- SnGeSb2Te2 in P3m1: HSE06 hybrid DFT (remark: without spin-orbit coupling) theoretical band gap 0.07 eV
- niobium zinc hydride Nb₃ZnH in P4₂/mmc: r2SCAN meta-GGA ρ 7.97 g cm⁻³, ΔE vs. competing phases 125 meV/atom, energy of cohesion 4.69 eV per atom, total DOS at the Fermi energy 1.23 per eV per atom
- IrO2 in P42/mnm: r²SCAN, for the best-conducting or the mean polarisation (remark: above a zero of ε1 at 1.79 eV that is too damped to count) lowest plasmon excitation energy (polarization-averaged or polarized along the best-conducting direction) 8.74 eV
- barium tantalum oxide BaTaO₃ in Pm-3m, (111) slab: r²SCAN+rVV10 γ_surf 1.74 J/m²
- MoO3 in C2: rev-vdW-DF2 ΔE_f -2.03 eV per atom; vs experiment: MoO3 (MoO3 type, Pnma): formation enthalpy -745.6 kJ/mol (298 K)
- barium indium telluride Ba₃In₂Te₄ in P-3m1: HSE06 hybrid DFT theoretical band gap 1.44 eV
- chalcopyrite cadmium silicon arsenide in I-42d: r2SCAN meta-GGA static k value 13.9
- monoclinic NaSbS2 in C2/c: r2SCAN meta-GGA ρ 3.56 g cm⁻³, ΔE vs. competing phases -55 meV/atom, energy of cohesion 3.19 eV per atom; vs experiment: NaSbS2 (β, NaCl type, high-temperature modification, Fm-3m): density 3.6 g/cm³ (X-ray density)
- Mn2TiO6 in P42/mnm, temperature: 300: r²SCAN+U (remark: without scattering by spins) maximum directional κ_L at 300 K from the r2SCAN+U phonon Boltzmann transport equation 33.46 W m-1 K-1, average lattice thermal conductivity of the isotopically pure crystal at 300 K (BTE, r2SCAN+U) 25.49 W m-1 K-1, κ_ph,a (300 K, r2SCAN+U BTE) 21.20 W m-1 K-1, b-axis lattice thermal conductivity κ_l at T = 300 K from Boltzmann transport theory at the r²SCAN+U level 21.20 W m-1 K-1, lattice thermal conductivity along the c axis at 300 K (BTE, r2SCAN+U) 33.46 W m-1 K-1
- intermetallic RbSnBi in P6₃mc: r2SCAN meta-GGA κ_L along the highest-κ direction at 300 K (r2SCAN, BTE) 1.61 W m-1 K-1
- As₂Bi₃Sb in P3m1: a learned potential, on a structure that the potential relaxed and DFT didn't V_MLIP (MLIP-relaxed geometry, not DFT-relaxed) 29.38 Å³ per atom, energy of formation ΔE_f from a machine-learned interatomic potential at the geometry optimized with that potential rather than DFT 0.036 eV per atom, MLIP energy above competing phases (MLIP-relaxed structure, no DFT relaxation) 40 meV/atom
- sodium magnesium nitride Na₂Mg₂N in R-3m: r2SCAN meta-GGA logarithmic average phonon frequency ω_log in r2SCAN 18.8 meV, λ⟨ω²⟩ (r2SCAN) 186 meV²
- CaCo₂RuSb₄TaTiV in R3m: DFT (PBEsol) magnetic moment 0.00 Bohr magnetons per atom
- O₆Sc₁₀Se₉ in P-1, temperature: 300: r²SCAN+rVV10 lattice thermal conductivity along the c axis at 300 K (BTE, r2SCAN) 2.62 W m-1 K-1
- InO in Pnnm: r2SCAN meta-GGA ρ 6.20 g cm⁻³, ΔE vs. competing phases 133 meV/atom, energy of cohesion 4.03 eV per atom
- ScAlN2 in Pna21: r2SCAN meta-GGA shear modulus G 67 GPa, tensile modulus 178 GPa